We ran PET-MAD-S 1.6 (machine-learned potential) on F8Ga2Hf [C2/m] (remark: without LO-TO splitting) and found that its top optical phonon is 645 cm-1.
We ran DFT (PBEsol) on TaNi2Al5 [I4/mmm] and found that its lowest optical phonon at the zone centre (negative if imaginary) is 127.1 cm⁻¹.
We ran SevenNet-0 (machine-learned potential) on Sc2SeSi [R-3m] (+3% strain along the [11-20] axis, no transverse cell relaxation) and found that its energy relative to the unstrained cell is 5.775 meV/atom and its uniaxial stress, positive in tension is 2.943 GPa.
When Cu7Pt2 [P-31m] is calculated with DFT (PBEsol), the theoretical band gap is 0.0 eV.